Simulation summary

Q: What does r2SCAN+rVV10 shifted to the HSE06 gap give for CsRb2AgS2 (Pnnm)?
A: The onset of direct absorption at 1 per μm is 3.76 eV, the calculated onset above band gap is 0.45 eV, the onset of direct absorption at 10 per μm is 3.96 eV, the direct absorption at 589 nm is 0.00 per μm and the efficiency of an ideal solar cell 0.5 μm thick by direct absorption is 0.4 %.